compound, space group, observed, theory, result
NaMgCl3, "R-3, No. 148", "NaMgCl3 (phase not stated): refractive index 1.604 (at 589 nm, middle principal value), refractive index 1.586 (at 589 nm, least principal value)", r2SCAN shifted to the HSE06 gap, refractive index at 589 nm (across c) 1.67; refractive index at 589 nm (along c) 1.66
SbTeCl, "P3m1, No. 156", -, r2SCAN shifted to the HSE06 gap+SOC, refractive index at 589 nm (across c) 4.39; refractive index at 589 nm (along c) 3.43
KBaCrO4, "Pnma, No. 62", -, r2SCAN+U shifted to the HSE06 gap, refractive index at 589 nm (along a) 1.93; refractive index at 589 nm (along b) 1.98; refractive index at 589 nm (along c) 1.92
CaAg2ZnF8, "P-1, No. 2", -, r2SCAN shifted to the HSE06 gap, refractive index at 589 nm (at 46° from c) 1.56; refractive index at 589 nm (at 48° from c) 1.83; refractive index at 589 nm (at 37° from a) 1.91
Bi6PuO12, R-3, -, r2SCAN shifted to the HSE06 gap, refractive index at 589 nm (across c) 2.29; refractive index at 589 nm (along c) 2.35
YIn3S6, P21/m, -, r2SCAN shifted to the HSE06 gap, refractive index at 589 nm (at 48° from c) 2.90; refractive index at 589 nm (along b) 2.98; refractive index at 589 nm (at 26° from a) 3.09
Cs3AgMg2Cl8, "P-3m1, No. 164", -, r2SCAN+rVV10 shifted to the HSE06 gap, refractive index at 589 nm (across c) 1.65; refractive index at 589 nm (along c) 1.68
Y2TeO6, "P212121, No. 19", -, r2SCAN shifted to the HSE06 gap, refractive index at 589 nm (along a) 1.91; refractive index at 589 nm (along b) 1.90; refractive index at 589 nm (along c) 1.92
Ba2CaH6, "P-3m1, No. 164", -, r2SCAN shifted to the HSE06 gap, refractive index at 589 nm (across c) 2.06; refractive index at 589 nm (along c) 2.13
Hf3Pd4Sb4, "I-42m, No. 121", -, r2SCAN shifted to the HSE06 gap, refractive index at 589 nm (across c) 4.88; refractive index at 589 nm (along c) 5.19
AgHg(SO4)2, "C2/m, No. 12", -, r2SCAN shifted to the HSE06 gap, refractive index at 589 nm (at 35° from b) 1.86; refractive index at 589 nm (at 42° from a) 1.72; refractive index at 589 nm (at 28° from c) 2.42
KAgBr6, "P-1, No. 2", -, r2SCAN+rVV10 shifted to the HSE06 gap, refractive index at 589 nm (at 54° from c) 1.77; refractive index at 589 nm (at 35° from b) 1.89; refractive index at 589 nm (at 37° from c) 4.00
CdSbO2F, "P21/m, No. 11", -, r2SCAN+rVV10 shifted to the HSE06 gap, refractive index at 589 nm (at 10° from a) 1.99; refractive index at 589 nm (nearly perpendicular to the ab plane) 2.07; refractive index at 589 nm (along b) 2.11
YBiV2O8, "I-4m2, No. 119", -, r2SCAN shifted to the HSE06 gap+SOC, refractive index at 589 nm (across c) 2.19; refractive index at 589 nm (along c) 2.42
Ag3GeF7, "Cm, No. 8", -, r2SCAN shifted to the HSE06 gap, refractive index at 589 nm (perpendicular to the bc plane) 1.64; refractive index at 589 nm (along b) 1.71; refractive index at 589 nm (along c) 1.75
GaCr3Se5, "C2/m, No. 12", -, r2SCAN shifted to the HSE06 gap, refractive index at 589 nm (at 14° from a) 3.40; refractive index at 589 nm (along b) 3.85; refractive index at 589 nm (at 18° from c) 3.75
BaCo(PO4)F, "P212121, No. 19", -, r2SCAN+U shifted to the HSE06 gap, refractive index at 589 nm (along a) 1.72; refractive index at 589 nm (along b) 1.71; refractive index at 589 nm (along c) 1.72
K4Os2OCl10, "I4/mmm, No. 139", -, r2SCAN+rVV10 shifted to the HSE06 gap, refractive index at 589 nm (across c) 1.95; refractive index at 589 nm (along c) 6.88
Tl2S3, "Cmc21, No. 36", -, r2SCAN+rVV10 shifted to the HSE06 gap, refractive index at 589 nm (along a) 3.51; refractive index at 589 nm (along b) 3.19; refractive index at 589 nm (along c) 3.20
NaNpP2O7, "C2, No. 5", -, r2SCAN shifted to the HSE06 gap, refractive index at 589 nm (at 4° from a) 1.65; refractive index at 589 nm (nearly perpendicular to the ab plane) 1.66; refractive index at 589 nm (along b) 1.70
CrTa2O6, P21/c, -, r2SCAN+U shifted to the HSE06 gap, refractive index at 589 nm (along b) 1.00; refractive index at 589 nm (along a) 1.06; refractive index at 589 nm (perpendicular to the ab plane) 2.67
Ba3Fe2Ta6O21, C2/c, -, r2SCAN+U shifted to the HSE06 gap, refractive index at 589 nm (at 28° from a) 2.13; refractive index at 589 nm (along b) 2.15; refractive index at 589 nm (at 28° from c) 2.15
MgCdSeS, R3m, -, r2SCAN+rVV10 shifted to the HSE06 gap, refractive index at 589 nm (across c) 2.38; refractive index at 589 nm (along c) 2.34
Rb3SmTb2Te6, C2/m, -, r2SCAN+rVV10 shifted to the HSE06 gap, refractive index at 589 nm (perpendicular to the ab plane) 2.58; refractive index at 589 nm (along b) 2.87; refractive index at 589 nm (along a) 2.87